Simulation summary

Q: What does DFT (PBEsol) give for Pt-site Pd (4-fold site) in La$_{2}$CoPt$_{3}$Ge$_{4}$ [C222] (substituted fraction x = 1/9)?
A: The lattice parameter a is 6.067 angstrom, the length of lattice vector b is 6.088 angstrom, the unit cell dimension c is 10.04 angstrom, the average nearest-neighbor distance at the 4-coordinate dopant site is 2.474 angstrom and the ΔV$_{atom}$/V$_{atom}$ is -0.016 %.

Task: estimate the SG4 result for CoIn$_{4}$ [R-3m].
Answer: mean density of states in a window of roughly ±0.4 eV centred on E$_{F}$ 0.473 states/eV per atom

Q: What does v2-sregTM give for the (010) surface of SrPd$_{2}$Al [Pmmn] (film 13.7 angstroms in thickness)?
A: The vacuum work function is 3.68 eV.

Task: estimate the DFT (PBEsol) result for BaPbF$_{6}$ [R-3] (remark: without LO-TO splitting).
Answer: highest phonon wavenumber at q = 0 (without LO–TO splitting) 495 cm-1

Q: What does HISS give for the (001) surface of TiNi$_{4}$P$_{2}$ [P4$_{2}$/mnm] (film 3.5 angstroms in thickness)?
A: The mean density of states in a window of roughly ±0.2 eV centred on E$_{F}$ is 0.599 states/eV per atom.

Task: estimate the DFT (PBEsol) result for the (11-20) surface of Rh$_{2}$Zn$_{4}$GeSi [P-6m2] (film 10.2 angstroms in thickness) (remark: doubtful: the cells may differ in a second way, such as a distortion that only some of them made, so their differences needn't come from the stated change).
Answer: surface energy 1.48 J/m²

Task: estimate the DFT (r2SCAN) result for a neutral Se interstitial in Sc4As3Se [Pm-3m] (32-atom cell).
Answer: mean density of states in a window of roughly ±0.4 eV centred on E$_{F}$ 0.200 states/eV per atom

Q: What does DFT (LDA) give for Sc$_{7}$SnO$_{12}$ [P1] (middle dopant–dopant configuration) (remark: doubtful: it includes the strain energy of another functional's geometry)?
A: The pair binding energy (negative = bound) is -0.947 eV.